Simulation summary

According to r2SCAN+rVV10, KCuZrTe3 [P21/m] has an average QTAIM charge of K of 0.80 e, an average QTAIM charge of Cu of 0.16 e, an average QTAIM charge of Zr of 1.81 e and an average QTAIM charge of Te of -0.92 e. At the r2SCAN meta-GGA level, Y2Pt4In3Si [P-4m2] shows a volume of 20.5 Å^3/atom. At the r2SCAN meta-GGA level, Li4MgPt2Zn [P-4m2] shows an interband contribution to ε2 at 0.5 eV of 73, an interband contribution to ε2 at 0.75 eV of 36, an interband contribution to ε2 at 1 eV of 42, an interband contribution to ε2 at 1.25 eV of 37, an interband contribution to ε2 at 1.5 eV of 21 and an interband contribution to ε2 at 2 eV of 12. According to HSE06 hybrid DFT, LaPtSb [F-43m] has a computed direct gap Eg^dir of 0.88 eV, a computed band gap including spin-orbit coupling of 0.66 eV and a computed Eg^dir (with SOC) of 0.66 eV. According to r2SCAN meta-GGA, Mg6Ga3Sn [P21/c] has a Vzz at the Sn nucleus of 17.2 ×10²¹ V/m² and an EFG asymmetry parameter η at the Sn site of 0.29. According to r2SCAN meta-GGA, La3Pt4Ga7 [C2/m] has a plasma frequency ωp of 3.14 eV, an RMS Fermi velocity of 3.77 ×10⁵ m/s, a ρ·λ of 20.6 ×10⁻¹⁶ Ω m², a lowest plasma frequency ωp of 2.41 eV, a largest intraband plasma frequency of 3.83 eV and a ρ × λ (best axis) of 14.8 ×10⁻¹⁶ Ω m². According to r2SCAN meta-GGA, Pt6Sn2B [C2/m] has an unscreened free-electron (Drude) plasma energy of 3.97 eV, a minimum unscreened plasma energy over polarizations of 3.06 eV, a solar absorptance αs (opaque) of 42 %, a VLT (10 nm film) of 19 %, a hyperbolic bandwidth of 0.00 eV and an absorptive part ε2 of the interband dielectric function averaged from 800 to 2500 nm of 36. At the r2SCAN meta-GGA level, α-manganese(II) telluride shows a critical temperature for antiferromagnetic order of 358 K, a MFA critical temperature Tc of 493 K, a Curie-Weiss temperature θCW of -547 K, an energy span of the magnon dispersion of 56 meV, a highest magnon speed of 25 km/s and a slowest spin-wave velocity vsw of 16 km/s. Measurements on it find a Néel temperature of 310 K (α, NiAs type, approximate) and a Curie-Weiss temperature of -690 K (hexagonal, polycrystal, magnetic susceptibility). At the r2SCAN+U level, Bi2Fe2Ga2O9 [Pbam] shows a hole effective mass along c of 0.68 m0. At the r2SCAN meta-GGA level, Sr2CuAuAs2 [P-6m2] shows a Fermi-level density of states of 0.019 per eV per atom. According to r2SCAN meta-GGA, SrPd4Si4 [P42/nmc] has an interband contribution to ε2 at 3 eV of 12 and an interband contribution to ε2 at 5 eV of 6.1. According to r2SCAN meta-GGA, Fe4CoIr5 [Pmmm] has a volume of 13.2 Å^3/atom. At the r2SCAN meta-GGA level, La5Ag3 [P4/mmm] shows an elastic constant C11 of 62.8 GPa, an elastic constant C12 of 27.2 GPa, an elastic constant C13 of 28.2 GPa, an elastic constant C33 of 53.8 GPa, an elastic constant C44 of 24.8 GPa and an elastic constant C66 of 19.6 GPa. According to r2SCAN meta-GGA, Co2IrAl4 [R-3m] has a color coordinate L* of 73, a CIE 1976 a* coordinate of -1, a b* coordinate in CIELAB colour space of 5 and a C* value in CIELAB color space of 5. At the r2SCAN+rVV10 level, Sr2Au2BiSb [P-6m2] shows a color coordinate L* of 78, a CIE 1976 a* coordinate of -1, a b* coordinate in CIELAB colour space of 3 and a C* value in CIELAB color space of 3. According to r2SCAN meta-GGA, Mg6ZnVO8 [P4/mmm] has a critical temperature for antiferromagnetic order of 122 K, a MFA critical temperature Tc of 297 K, a Curie-Weiss temperature θCW of -296 K, an energy span of the magnon dispersion of 52 meV and a highest magnon speed of 24 km/s. According to r2SCAN meta-GGA, Sr2Pt2Zn3 [C2/m] has a Fermi-level DOS projected onto Sr 4d orbitals (per eV per Sr atom) of 0.52, a Fermi-level DOS projected onto Pt 5d orbitals (per eV per Pt atom) of 0.17 and a Fermi-level DOS projected onto Zn 3d orbitals (per eV per Zn atom) of 0.008. At the r2SCAN+rVV10 level, Ac2SeS2 [P-3m1] shows a nearest-neighbour Ac–S distance of 2.91 Å and a nearest-neighbour Ac–Se distance of 3.36 Å. According to r2SCAN meta-GGA, LaMgGa3 [I-4m2] has a λ_dip (reflectance) of 700 nm and a R_min at the reflectivity dip of 55 %. According to r2SCAN meta-GGA, the Mössbauer signal from 193Ir nuclei in Sc2IrCu [P4/mmm] has a chemical isomer shift of Ir relative to iridium metal of 1.84 mm/s. At the r2SCAN meta-GGA level, Ni2PdPt [P4/mmm] shows a Vzz at the Ni nucleus of 3.28 ×10²¹ V/m², an EFG asymmetry parameter η at the Ni site of 0.57, an absolute value of eQV_zz/h at the nickel nucleus of 12.8 MHz, a highest ν_NQR(Ni) of 6.76 MHz, a Vzz at the Pd nucleus of 2.23 ×10²¹ V/m² and an EFG asymmetry parameter η at the Pd site of 0.00. According to r2SCAN meta-GGA, Pd2RhGe [Fmmm] (remark: metallic, and in good metals electrons carry most of the heat) has a bulk/shear modulus ratio of 3.20, a speed of sound (longitudinal) of 4.87 km/s, a sound velocity vT (shear mode) of 2.29 km/s, a mean acoustic wave velocity of 2.58 km/s, a Debye temp. of 314 K and a minimum lattice thermal conductivity of 0.88 W m⁻¹ K⁻¹. At the r2SCAN meta-GGA level, Mg2HfIn4 [Cmmm] shows a Hf 5d electron count per atom (filled states) of 3.4, a normalized first moment of the occupied Hf 5d projected density of states about EF of -1.85 eV, an In 5s electron count per atom (filled states) of 1.2, a normalized first moment of the occupied In 5s projected density of states about EF of -5.72 eV, an In 5p electron count per atom (filled states) of 2.4 and a normalized first moment of the occupied In 5p projected density of states about EF of -2.91 eV. According to r2SCAN shifted to the HSE06 gap, CZGSe (Cu2ZnGeSe4) [I-4] has a refractive index perpendicular to the c axis at 589 nm of 4.16 and a refractive index nc at 589 nm of 3.74. According to r2SCAN+U shifted to the HSE06 gap, MnInCr2O6 [P1] has a long-wavelength index of refraction of 2.21, an optical permittivity ε_opt of 4.87, a 589 nm refractive index of 2.30, a long-wavelength refractive-index anisotropy of 0.139, a birefringence at 589 nm of 0.167 and a direct-transition absorption onset at α = 1 × 10⁴ cm⁻¹ of 2.64 eV. According to r2SCAN meta-GGA, copper cadmium germanium selenide (Cu2CdGeSe4) [Pmn21] has a Ge 4p electron count per atom (filled states) of 2.2, a Se 4p electron count per atom (filled states) of 4.7 and a DOS-weighted average of E − E_VBM over occupied Se 4p states of -3.70 eV. At the r2SCAN meta-GGA level, ZrIrPdGa [F-43m] shows a λ_dip (reflectance) of 480 nm and a R_min at the reflectivity dip of 38 %. According to r2SCAN meta-GGA, Ba2Au3In4Bi [P-4m2] has an optical dielectric constant (real part, 633 nm) of -4.8 and a dielectric loss factor ε″ at 633 nm wavelength of 18. According to r2SCAN meta-GGA, Li4MnTi3S8 [R-3m] has a Mn 3d electron count per atom (filled states) of 5.3, a normalized first moment of the occupied Mn 3d projected density of states about EF of -3.39 eV, a Ti 3d electron count per atom (filled states) of 2.6, a normalized first moment of the occupied Ti 3d projected density of states about EF of -3.38 eV, a S 3p electron count per atom (filled states) of 4.9 and a normalized first moment of the occupied S 3p projected density of states about EF of -3.90 eV. According to r2SCAN+rVV10, NbTeSe4 [C2/c] has a product of resistivity and electron mean free path along the least favourable axis of 100 ×10⁻¹⁶ Ω m². According to r2SCAN meta-GGA, Ta2V3Pt [P63/mmc] has a shear modulus of 103 GPa, a modulus of elasticity of 270 GPa, a lateral contraction ratio ν of 0.31, a crystallographic density Dx of 13 g/cm³, an inverse volume compressibility of 234 GPa and an elastic anisotropy (universal index) of 0.06. According to r2SCAN+rVV10, Rb2Au2P2S6 [C2/m] has a conduction-band effective mass of 0.35 m0.